DFT results

With r²SCAN, we obtain for a Ga2InN3(100) slab [Cmc2_1] (terminated by N over Ga) a surface energy of 1.8 J/m2. With r²SCAN, we obtain for a CoHoGe2(110) slab [Cmcm] (terminated by Ho over Ge) a surface energy of 1.3 J/m2. With r2SCAN+rVV10, we obtain for the (010) surface of CaY4Bi5 [Immm] (ending in CaY4Bi5 over CaY4Bi5) a surface energy of 0.7 J/m2. With r²SCAN, we obtain for an AgBSe2(102) slab [I-42d] (terminated by Se over Ag2B2Se2) a surface energy of 0.2 J/m2. With r²SCAN, we obtain for a SiP2O7(0001) slab [P6_3/m] (terminated by half a layer of Si over 3 O) a surface energy of 1.2 J/m2. With r²SCAN, we obtain for an Al9Fe2(111) slab [P2_1/c] (terminated by Al over Al and 2 Al) a surface energy of 1.3 J/m2. With r²SCAN, we obtain for an AlNi2Nd2(011) slab [Immm] (terminated by Nd over Ni) a surface energy of 1.1 J/m2. With r²SCAN, we obtain for a Ta2Ti4C5(10-1) slab [C2/m] (terminated by Ta over Ti4C5) a surface energy of 2.1 J/m2. With r²SCAN, we obtain for a BiNbTi2(001) slab [P4/mmm] (terminated by half a layer of Bi over Ti) a surface energy of 1.0 J/m2. With r²SCAN, we obtain for a Ni2Si3(10-10) slab [P6_3/mmc] (terminated by half a layer of Si over NiSi) a surface energy of 1.6 J/m2. With r2SCAN+U+rVV10, we obtain for the (111) surface of C20H28CoNa2O26 [P-1] (ending in HO3 over CH5O) a surface energy of 0.2 J/m2. Calculations on a HfMnCa2O6(10-1) slab [P2_1/c] (terminated by O over O and O) with r2SCAN+U yield a surface energy of 1.5 J/m2. With r²SCAN, we obtain for the (01-12) surface of Hf3NbC4 [R-3m] (ending in half a plane of C over half a plane of Hf, half a plane of C and HfNb) a surface energy of 3.3 J/m2. With r²SCAN, we obtain for the (10-1) surface of SrZnV2O7 [P21/c] (ending in O over ZnO and VO) a surface energy of 0.6 J/m2. Calculations on the (01-11) surface of Pt2ZnAl2 [P-3m1] (ending in Al over Pt) with r²SCAN yield a surface energy of 1.3 J/m2. Calculations on a VRbO3(120) slab [Pbcm] (terminated by 2 O over O) with r²SCAN yield a surface energy of 0.2 J/m2. With r²SCAN, we obtain for a SnRhZr(10-10) slab [P-62c] (terminated by Zr over Zr and 2 Rh) a surface energy of 1.7 J/m2. Calculations on a TiCaTeO6(0001) slab [P312] (terminated by half a layer of Ca over 3 O) with r²SCAN yield a surface energy of 0.9 J/m2. Calculations on a Tl3Ce5(110) slab [I4/mcm] (terminated by half a layer of Tl over 2 Ce) with r²SCAN yield a surface energy of 1.0 J/m2. Calculations on a hcp Y(10-10) slab (terminated by Y over Y) with r²SCAN yield a surface energy of 1.1 J/m2. Calculations on an AlCaF5(011) slab [P2_1/c] (terminated by half a layer of F over F) with r²SCAN yield a surface energy of 0.6 J/m2. Calculations on a Sn4Au4Sr3(100) slab [Immm] (terminated by Sn4Au4Sr3 over Sn4Au4Sr3) with r²SCAN yield a surface energy of 0.7 J/m2. Calculations on a NiLaC2(100) slab [Amm2] (terminated by half a layer of La over NiC2) with r²SCAN yield a surface energy of 1.6 J/m2. With r²SCAN, we obtain for a cubic Laves phase Mg2Th(100) slab (terminated by half a layer of Mg over Th) a surface energy of 1.1 J/m2.